Simulation summary

Calculations on monoclinic Cd₄S₂SeTe [Cm] with OFR2 yield an average electron effective mass of 0.10 mₑ.